We ran DFT-PBEsol on PdNiF2 (space group R-3m, #166) and found that its elastic constant C12 is 46.79 GPa, its elastic constant C13 is 30.29 GPa, its elastic constant C33 is 69.97 GPa, its elastic constant C44 is 9.59 GPa, its maximum local spin moment is 1.440 μB and its νH is 0.348.
When FePtCu2 (space group P4mm, #99) is calculated with DFT-PBEsol, the elastic constant C12 is 104.5 GPa, the elastic constant C13 is 168.8 GPa, the elastic constant C33 is 218.8 GPa, the elastic constant C44 is 120.7 GPa, the maximum local spin moment is 2.740 μB and the νH is 0.321.
We ran DFT-PBEsol on FeRhCo2 (space group I-4m2, #119) and found that its elastic constant C12 is 154.8 GPa, its elastic constant C13 is 131.5 GPa, its elastic constant C33 is 257.8 GPa, its elastic constant C44 is 139.8 GPa, its maximum local spin moment is 2.525 μB and its νH is 0.264.
When VIrAl2 (space group Fm-3m, #225) is calculated with DFT (LDA), the elastic constant C12 is 160.5 GPa, the elastic constant C44 is 142.8 GPa, the maximum local spin moment is 1.951 μB, the νH is 0.288, the vL (polycrystal) is 5.983 km s⁻¹ and the S-wave velocity of the polycrystalline material is 3.266 km s⁻¹.
We ran DFT-PBEsol on Mn2FeGa (space group Fm-3m, #225) and found that its elastic constant C12 is 162.4 GPa, its elastic constant C44 is 133.1 GPa, its maximum local spin moment is 2.582 μB and its νH is 0.327.
We ran DFT-PBEsol on CoNi2Zn (space group R-3m, #166) and found that its elastic constant C12 is 137.4 GPa, its elastic constant C13 is 117.1 GPa, its elastic constant C33 is 362.4 GPa, its elastic constant C44 is 72.49 GPa, its maximum local spin moment is 1.626 μB and its νH is 0.314.
When RuCoNi (space group I4mm, #107) is calculated with DFT-PBEsol, the elastic constant C12 is 135.2 GPa, the elastic constant C13 is 199.8 GPa, the elastic constant C33 is 340.4 GPa, the elastic constant C44 is 188.9 GPa, the maximum local spin moment is 0.839 μB and the νH is 0.270.
When TaMn2Si (space group Fm-3m) is calculated with DFT-PBEsol, the elastic constant C12 is 183.3 GPa, the elastic constant C44 is 135.6 GPa, the maximum local spin moment is 0.530 μB, the νH is 0.290, the vL (polycrystal) is 6.298 km s⁻¹ and the S-wave velocity of the polycrystalline material is 3.425 km s⁻¹.